First-principles data

We ran optB88-vdW//rev-vdW-DF2 on the reaction Mo((CH3)3CN)* → Mo(CH3C(CH2)(CH3)N)* + H* on Si-terminated Mo5Si3(110) (remark: the same calculation in rev-vdW-DF2 missed its lab check) and found that its activation barrier relative to the adsorbed reactant is 2.14 eV.
When one impact of a neutral 25 eV He atom on clean W(100) surface (incidence along the surface normal, impact parameter 1.36 Å with respect to first-layer W and 1.23 Å with respect to W at 1.5 Å depth, surface temperature 0 K, depth counted downward from the top host atom) is calculated with r2SCAN molecular dynamics (remark: one trajectory, not a mean), the lattice kinetic energy of the slab at time 67.2 fs is 0.77 eV and the lattice kinetic energy of the slab at time 108.6 fs is 1.63 eV.
When the aqueous cleavage of the Ge-Si bond of GeH(OH)2-SiH3 (a cluster model of SiGe) by water (3 further explicit waters, in pure water, direct path with no adduct) is calculated with LC-ωPBE-D3(BJ)/SMD//B3LYP-D4 (remark: this method missed its lab check), the reactant-complex free energy at 25 °C, referenced to the free reactants is 13.0 kJ/mol, the ΔG_TS1 vs. isolated reactants (Ge-O forms, Ge-Si breaks, H transfer, 25 °C) is 176.5 kJ/mol, the G(intermediate) − G(separated reactants) at 25 °C (bond broken, new group on the center) is 167.2 kJ/mol and the Gibbs free energy of the product complex relative to the separated reactants at 25 °C is -7.7 kJ/mol.
We ran DFT-r2SCAN on BaTiO3 (barium titanium oxide) [P4mm, #99] (tetragonal perovskite structure, in tension along [001], other stresses relaxed) (remark: in r2SCAN the structure is unstable, or nearly so, even before it's strained; the structure may change to another form before the highest stress) and found that its Ba-O bond length (most elongated bond of this type) under a tensile strain of 12.5% is 2.791 angstrom, its Ba-O bond length (most elongated bond of this type) under a tensile strain of 15% is 2.795 angstrom, its Ba-O bond length (most elongated bond of this type) under a tensile strain of 17.5% is 2.802 angstrom, its Ba-O bond length (most elongated bond of this type) under a tensile strain of 20% is 2.811 angstrom, its Ba-O bond length (most elongated bond of this type) under a tensile strain of 22.5% is 2.821 angstrom and its Ba-O bond length (most elongated bond of this type) under a tensile strain of 25% is 2.834 angstrom.
When Zr on Pb's site in tetragonal PbTiO3 [P4mm] is calculated with DD-RSH-CAM, the nearest-neighbour Zr–O distance, charge state +2 is 2.13 angstrom, the Zr dopant offset from the lattice site at q = +2 is 0.27 angstrom, the nearest-neighbour Zr–O distance, charge state +1 is 2.17 angstrom and the Zr dopant offset from the lattice site at q = +1 is 0.26 angstrom.
We ran r2SCAN + T-matrix and Boltzmann transport on a carbon interstitial defect (C_i) in α-Al2O3 (N_defect = 1e20 cm^-3, charge state +4, free-carrier scattering omitted) (remark: this method missed its lab check on dopants that give free carriers; the defect's scattering is probably a little low) and found that its mode-averaged phonon-defect scattering rate at 2 THz with only the interatomic force constants (IFCs) perturbed is 1.4 ns⁻¹, its mode-averaged phonon-defect scattering rate at 3 THz with only the interatomic force constants (IFCs) perturbed is 6.5 ns⁻¹, its mode-averaged phonon-defect scattering rate at 4 THz with only the interatomic force constants (IFCs) perturbed is 24 ns⁻¹, its mode-averaged phonon-defect scattering rate at 6 THz with only the interatomic force constants (IFCs) perturbed is 260 ns⁻¹, its mode-averaged phonon-defect scattering rate at 8 THz with only the interatomic force constants (IFCs) perturbed is 290 ns⁻¹ and its mode-averaged phonon-defect scattering rate at 12 THz with only the interatomic force constants (IFCs) perturbed is 300 ns⁻¹.
When one Sr atom on free-standing monolayer h-BN with a single N vacancy (where it lands from below) is calculated with r2SCAN+rVV10 (remark: this method missed its lab check), the atom height above the monolayer mid-plane is -2.48 angstrom.
We ran TASK on r2SCAN geometries on Ti-doped β-Ga2O3 (C2/m, 4.17% of Ga sites substituted, 1.6×10²¹ cm⁻³) (periodic neutral impurity centers of C1h symmetry, 6 O in the first coordination shell, pristine r2SCAN lattice vectors, non-SOC calculation) (remark: not checked against measurements) and found that its Ti character of the CBM is 1.8 % and its CBM spin splitting (minority − majority) is 0.014 eV.
We ran r2SCAN ΔSCF on r2SCAN+rVV10 geometries on a surface Ir atom (bonded to O and 9 Ir, and to B of the adsorbate; 1.1 Å below the adsorbate-free surface's top heavy atom) beside intact adsorbed BH3 on Ir(111), with a quarter layer of O in fcc hollows (2×2) (coverage 0.98 per nm²) (remark: its lab check passed, but had no case like this; at best metastable, as a reacted form is lower) and found that its Ir 4f7/2 BE (vs. EF, one-point calibration to experiment) is 60.88 eV, its Ir 4f7/2 CLS relative to the substrate component is 0.07 eV, its initial-state contribution to the Ir 4f7/2 core-level shift relative to the substrate peak is -0.12 eV and its final-state contribution to the Ir 4f7/2 core-level shift relative to the substrate peak is 0.19 eV.
We ran DD-RSH-CAM on La on Si's site in diamond cubic Si [Fd-3m] and found that its nearest-neighbour La–Si distance, charge state +1 is 2.80 angstrom, its La dopant offset from the lattice site at q = +1 is 1.14 angstrom, its nearest-neighbour La–Si distance, charge state 0 is 2.89 angstrom, its La dopant offset from the lattice site at q = 0 is 1.14 angstrom, its nearest-neighbour La–Si distance, charge state -1 is 2.83 angstrom and its La dopant offset from the lattice site at q = -1 is 1.16 angstrom.
When gaseous Li(dmae) (name: (2-dimethylaminoethoxo)lithium) is calculated with ωB97M-V without VV10//ωB97X-D3(BJ), the total dipole moment is 5.55 D.
We ran LAK + defect scattering theory on a chlorine interstitial defect (Cl_i) in Cu [Fm-3m, #225] and found that its residual resistivity per atomic percent in the dilute limit is 8.20 μΩ cm per at.%.
We ran r2SCAN + one-dimensional multiphonon theory with HSE06 coupling on the vacancy-beryllium pair (Va_Al–Be_Al) in wurtzite AlN [P63mc, #186] (μ_tot(q = +1) = 1 μB, μ_tot(q = 0) = 0 μB, q = +1 in a metastable atomic configuration) (remark: the same atoms are lower as another defect; may be a broken-symmetry spin state; the spin is unsure; the carrier changes its orbital on the way; from an extrapolated curve; near or past the s-wave limit, so it only shows fast capture; such values missed their lab check badly, and real capture can be far faster) and found that its hole trapping cross-section at 300 K, direct multiphonon mechanism, trap charge 0 before capture is 1e-16 cm².
When the reaction of Si(OH)3(OAl(OH)2(H2O)) with NH3 in water to yield Si(OH)4 and Al(OH)2(NH2)(H2O) (un-ionized molecules at 1 M in pure water, without explicit solvation) is calculated with ωB97M-V/SMD//B3LYP-D4 (remark: checked against only a few measurements), the G(products) − G(reactants) at 25 °C is -9.0 kJ/mol and the Eel(products) − Eel(reactants) is 0.2 kJ/mol.
We ran PBEsol on r2SCAN+rVV10 geometries on a w-GaN(0001) parallel-plate capacitor (RhAl(110) plates, shorted, V = 0) (8 cation layers thick, CsCl-type RhAl strained to match the film, abrupt interfaces, single domain) (remark: the same calculation in r2SCAN+rVV10 missed its lab check; the electrode is strained by up to 7.4%; includes any change in the interface's bonding) and found that its n-type SBH difference between polarization states (away from minus toward the electrode) is -0.68 eV.
We ran ωB97M-V//r2SCAN+rVV10 on the etch reaction AlF3(s) + pyridine(g) → AlF3(py)(g) (py = pyridine) of crystalline AlF3 [R-3c] (remark: only r2SCAN+rVV10 has a lab check's verdict) and found that its net reaction energy per atom removed is 1.33 eV.
When an N atom (bonded to 2 Al at 1.84 to 1.90 Å and 2 Ga at 1.95 to 2.00 Å; 1.8 Å from the defect's centre; 1.3 Å into the Al0.25Ga0.75N from the interface at the metal face (0001) of Al0.25Ga0.75N) at an Al dangling bond (backed by three N) (charge +1; 1.2 Å into the Al0.25Ga0.75N from the interface at the metal face (0001) of Al0.25Ga0.75N) in a stack of Al0.25Ga0.75N/Si3N4 heterostructure formed on the polar surfaces of Al0.25Ga0.75N is calculated with HSE06 ΔSCF (remark: atoms' shifts narrowly missed their lab check; one small model of the interface), the N 1s BE shift vs. the same atom without the defect is 0.71 eV.
When a Zn atom (bonded to 5 O; 3.88 Å from the defect) at an O vacancy (charge +2; the missing O was bonded to 2 In, 1 Ga and 1 Zn; nearest metals Ga at 2.2 Å, In at 2.3 Å, In at 2.6 Å, Zn at 3.7 Å and Zn at 3.7 Å) in InGaZnO4 (amorphous, low density, 5.53 g/cm³) is calculated with DFT-r2SCAN (remark: such values missed their lab check; a learned potential made the glass; includes a lasting rearrangement of the glass), the ⁶⁷Zn C_Q is -21.1 MHz and the asymmetry ηQ of the quadrupole coupling tensor is 0.64.
We ran PBE0-D3(BJ) on the gas-phase reaction MoCl5(OMe) → MoCl5 + OMe (remark: not checked against measurements) and found that its enthalpy of bond dissociation at 298 K is 174.9 kJ/mol and its entropy change of the reaction at 298 K and 1 bar is 173 J/(mol K).
When the reaction O-H* + Hf(NMe2)4 → O-Hf(NMe2)3* + HNMe2 (Hf(NMe2)4 = tetrakis(dimethylamido)hafnium) at a full inhibitor layer of (dimethylamino)trimethylsilane (bound by SiMe3(NMe2) + H* → SiC3H9* + C2H7N; 2.5 per nm²) on disordered RuO2 layer on Ru(0001), with 3.8 OH per nm² (a model of ruthenium's native oxide) (1.57 nm² cell) is calculated with rev-vdW-DF2//r2SCAN+rVV10 (remark: not checked against measurements; a surface atom is drawn up, over an unknown barrier; its electronic state is in doubt; one patch of a glass that a learned potential made), the energy of the adsorbed products relative to the separated reactants is -0.58 eV.
We ran RPBE//rev-vdW-DF2 on the reaction CH3NH* → CH3N* + H* on Si-terminated ZrSi2(021) (axes c < a < b) and found that its activation barrier relative to the adsorbed reactant is 1.38 eV.
We ran PBE0-D3(BJ)/SMD//B3LYP-D4 on the reaction of the HF2⁻ anion with Si(CH2SiH3)(OH)2–NHSiH3 (model compound for SiCN) that cleaves the Si–N linkage in water (3 additional explicit water molecules, 1 M etchant, associative mechanism) (remark: this method missed its lab check) and found that its reactant-complex free energy at 25 °C, referenced to the free reactants is 13.5 kJ/mol, its Gibbs free energy change at 25 °C from the separated reactants to transition state 1 (Si-F bond-forming step) is 68.9 kJ/mol, its G(adduct intermediate) − G(separated reactants) at 25 °C is 15.3 kJ/mol and its Gibbs free energy of the product complex relative to the separated reactants at 25 °C is -25.3 kJ/mol.
We ran DFT-PBEsol on LiTaO3 [R3c] (LiNbO3-type structure, in compression along [0001], other stresses relaxed) and found that its true compressive stress at 12% compression is 26.5 GPa.
When a short-circuited Pt(111)/wurtzite Al0.67Sc0.33N(0001)/Pt(111) capacitor (8 cation planes thick, ordered alloy with zigzag chains of the rarer cation, at -2% biaxial strain, fcc Pt strained to fit the film, abrupt single-domain model) is calculated with PBEsol on r2SCAN+rVV10 geometries (remark: not checked against measurements), the out-of-plane internal field E_int in the film (positive if parallel to the polarization) is 2.2 MV/cm.
When (2,4-dimethylpentadienyl)(ethylcyclopentadienyl)ruthenium adsorbed on Cu2O(100) with 5.6 bridging OH/nm² (model of native copper oxide) (1.43 nm² surface unit cell) is calculated with transition-state theory on HSE06-D3(BJ)//r2SCAN+rVV10 (remark: not checked against measurements; crowded by its periodic images), the activation energy of non-dissociative desorption at 250 °C (Arrhenius) is 1.15 eV, the decadic logarithm of the molecular desorption rate constant in s⁻¹ at 150 °C is 4.1, the decadic logarithm of the molecular desorption rate constant in s⁻¹ at 250 °C is 6.7, the decadic logarithm of the molecular desorption rate constant in s⁻¹ at 350 °C is 8.5 and the decadic logarithm of the molecular desorption rate constant in s⁻¹ at 450 °C is 9.7.
When the reaction Al(C2H5)* + H* → Al* + C2H6* on Al/Ni-terminated NiAl(110) is calculated with optB88-vdW//rev-vdW-DF2 (remark: this method puts whole depositions too far uphill), the surface reaction energy ΔE, each adsorbate in its own cell is 0.50 eV.
We ran harmonic transition-state theory on RPBE//rev-vdW-DF2 on the reaction Rh(acac)(cod)* → Rh(cyclo[CH2CH2CHCHCH2CHCHCH])(acac)* + H* on Rh(111) precovered with 10.2 Si per nm² (1.57 nm² cell, acac: acetylacetonate, cod: 1,5-cyclooctadiene) (remark: the barrier may be far too high, as the path may not begin at the reactant's lowest pose; the surface itself rearranges; only an estimate, as no saddle converged; may be too fast, as any rise to the separated fragments isn't counted) and found that its log10 of the reactive sticking coefficient at 300 °C is -6.9.
We ran DD-PBE0 on oxygen vacancy in amorphous In–Ga–Zn–O (In:Ga:Zn = 2:1:2) (S5 (161-atom structural model)) (remark: a learned potential made the glass; not checked against measurements; corrected for the glass's own relaxation) and found that its E_CBM − ε(+2/0), each charge state in its own ground-state site is 0.03 eV.
We ran r2SCAN-D4//ωB97X-D3(BJ) on the gas-phase ion-pair formation e⁻ + GaMe2(NMe2) → GaMe2⁺ + NMe2⁻ + e⁻ (remark: not checked against measurements) and found that its thermochemical reaction threshold ΔE(0 K) is 8.78 eV.
When a 6-atom Mo cluster on bare β-Mo2N(001) (lowest form found, unreacted with the surface) is calculated with r2SCAN+rVV10 (remark: this method missed its lab check; rests on an intact structure that is metastable against reacting with the surface; the slab's magnetism may be an artefact), the energy cost of dividing into two surface-bound clusters with 4 and 2 atoms is 1.55 eV and the energy cost of dividing into two surface-bound clusters with 3 and 3 atoms is 2.17 eV.
We ran r2SCAN on r2SCAN+rVV10 geometries on the adsorbed product of the step O-H* + Si(nPr)(OMe)3 → O-Si(nPr)(OMe)2* + MeOH on amorphous SiO2 with 4.1 OH per nm² (coverage 0.69 per nm²) (remark: one small patch, and a learned potential made the glass; the surface is metastable, as it has a lower form; the product may have lower forms) and found that its change in the vacuum energy level from the adsorbate-free to the adsorbate-covered surface is -0.60 eV.
When gaseous Ba(OH)2 (name: dihydroxobarium) is calculated with CCSD(T)//ωB97X-D3(BJ) (remark: not checked against measurements), the vertical ionisation energy (VIE) is 9.35 eV, the adiabatic ionization energy is 8.25 eV, the vertical electron affinity EA_v is 0.27 eV, the electron affinity (adiabatic) is 0.35 eV and the vertical detachment energy of the anion is 0.37 eV.